Calculations on SrCaMgPSb (Cmc2_1, no. 36) with PBEsol yield a mean atomic volume of 28 Å^3/atom. Calculations on CoC2N2S2 (C2/m, no. 12) with HSE06 yield a net magnetization of 0.4 μB/atom. Calculations on AlB4P3As2 (R3m, no. 160) (external pressure of 3 GPa) with LDA yield a mean atomic volume of 13 Å^3/atom. With HISS, we obtain for YScCTe (P-6m2, no. 187) a mean atomic volume of 20 Å^3/atom. Calculations on NbPt2Cu intermetallic (Pmmm, no. 47) (keeping the WPt2Cu lattice) with r²SCAN (remark: without LO-TO splitting) yield a highest optical phonon frequency at Γ of 239 cm⁻¹. With PBEsol, we obtain for Zn3Be3Se5Te (P3m1, no. 156) a formation energy from the elements of -0.6 eV/atom. With WC, we obtain for Ba2FeAgO6 (Fm-3m) (remark: not the ground state) a theoretical band gap of 0.0 eV. Calculations on the magnesium telluride MgTe (Pmmn, no. 59) with PBEsol yield a bulk elastic modulus of 22 GPa.